Computed values

hybrid DFT (HSE06) predicts that Cl on O's site in Ca6SnO8 (Fm-3m) (site 24e at 0.22 0 0) has a transition level above valence band (+1/-1) of 3.89 eV and a transition level below conduction band (+1/-1) of 1.01 eV.

DD-RSH-CAM gives O vacancy in BaAs2O6 (C2/c) (site 8f at 0.18 0.38 0.04) a transition level above valence band (+2/0) of 3.86 eV and a transition level below conduction band (+2/0) of 3.30 eV.

r2SCAN with HSE06 band edges predicts that a hydrogen interstitial defect (H_i) in orthorhombic MgB2C2 (No. 64) has a transition level above valence band (+1/-1) of 1.32 eV and a transition level below conduction band (+1/-1) of 0.57 eV.

r2SCAN with HSE06 band edges predicts that F on O's site in BiInO3 (Pna21) (site 4a at 0.17 0.16 0.23) has a transition level above valence band (+1/0) of 3.27 eV and a transition level below conduction band (+1/0) of 0.90 eV.

hybrid DFT (HSE06) gives a cadmium-on-silver antisite defect (Cd_Ag) in tetragonal silver cadmium aluminum oxide (AgCd2AlO4) (No. 121) a transition level above valence band (+1/0) of 1.34 eV and a transition level below conduction band (+1/0) of 0.02 eV.

r2SCAN with HSE06 band edges predicts that a vacancy on the tantalum sublattice (V_Ta) in double perovskite Sr2NdTaO6 (remark: 4f levels left out) has a transition level above valence band (+3/+2) of 1.32 eV, a transition level below conduction band (+3/+2) of 3.95 eV, a transition level above valence band (0/-1) of 1.68 eV, a transition level below conduction band (0/-1) of 3.60 eV, a transition level above valence band (-1/-3) of 2.04 eV and a transition level below conduction band (-1/-3) of 3.23 eV.

r2SCAN with HSE06 band edges gives a hydrogen interstitial defect (H_i) in anti-bixbyite magnesium arsenide a transition level above valence band (+1/-1) of 1.10 eV and a transition level below conduction band (+1/-1) of 0.95 eV.

DD-RSH-CAM predicts that fluorine incorporated on the oxygen sublattice (F_O) in cubic antiperovskite Ca3GeO has a transition level above valence band (+1/0) of 0.34 eV and a transition level below conduction band (+1/0) of 0.00 eV.